* IrCo intermetallic in P-3m1, trigonal, (10-10) face, 6.9 Å thick layer: DFT (r2SCAN) magnetic moment 1.10 μB/atom
* iron aluminum silicide (Fe5Al4Si) in P4/mmm, tetragonal, (101) face, 5.5 Å thick layer: LDA+SOC WF 4.24 eV
* La2BiTe in I41/amd, (001) surface, 9.7 Å film: r²SCAN+SOC (remark: doubtful) WF 3.01 eV
* Sc8Ta intermetallic in I4/mmm, tetragonal: DFT-PBEsol computed energy band gap 0.00 eV